First-principles data

Crystal & Space group & Case & Functional & Remark & Result \\
\hline
rhombohedral KScTe2 & R-3m & - & GGA-PBEsol & doubtful & static permittivity 16.4 \\
NbV2Mo & F-43m & - & GGA-PBEsol & - & phonon-limited resistivity at 300 K 14.8 μΩ cm \\
triclinic ZnCd3Al4As4O4 & P1 & - & r²SCAN & - & hole mass (harmonic mean over directions) 0.617 m_e; highest zone-centre vibration of the computed cell 683.6 cm⁻¹; energy of mixing from ZnAlAsO and CdAlAsO in the Pca21 structure -2.675 meV/atom \\
orthorhombic SnGe & Pmma & - & LAK & - & density of states within about 0.2 eV of the Fermi level 0.043 states/eV per atom \\
monoclinic Ta4CuAgAl6 & C2/m & - & r²SCAN & - & lowest optical phonon at the zone centre (negative if imaginary) 82.56 cm⁻¹ \\
HfV2SiC4 & P3m1 & - & GGA-PBEsol & - & lowest optical phonon at the zone centre (negative if imaginary) 71.94 cm⁻¹ \\
tetragonal CaY2Pt2Au & I4mm & - & HSE06 & - & transverse speed of sound in a polycrystal 1.824 km/s; elastic Debye temperature 216.6 K \\
monoclinic Cu2ZnSiSe2Te2 & C2 & - & PET-OMat-S (machine-learned potential) & - & lowest optical phonon at the zone centre (negative if imaginary) 53.62 cm⁻¹ \\
monoclinic BiPSe2I2 & Pm & - & rVV10 & - & energy of formation -0.37 eV/atom \\
cubic ZrNbV4 & F-43m & keeping the TaNbV4 lattice & GGA-PBEsol & - & density of states within about 0.2 eV of the Fermi level 1.564 states/eV per atom; Drude plasma energy (mean over directions) 3.931 eV; resistivity times mean free path, ρλ (mean over directions) 8.391 10⁻¹⁶ Ω m² \\
tetragonal TiIr2Cu & P4/mmm & - & optB88-vdW & doubtful: it includes the strain energy of another functional's geometry & energy of formation -0.50 eV/atom \\
tetragonal CsLiHgS2 & I-4m2 & - & PET-MAD-S 1.6 (machine-learned potential) & - & energy of formation -1.07 eV/atom \\
tetragonal Zn2GeSiSb4 & I-4 & - & HSE06 & - & mean electron mass 0.15 m_e \\
rhombohedral BaLa2HfO6 & R3 & - & r²SCAN & - & volume 16.9 Å³/atom \\
rhombohedral NaNiCl3 & R-3 & - & GGA-PBEsol & - & lowest optical phonon at the zone centre (negative if imaginary) 100.4 cm⁻¹ \\
trigonal LaScNi2Sn2 & P-3m1 & 3 GPa & OFR2 & - & volume 19.9 Å³/atom \\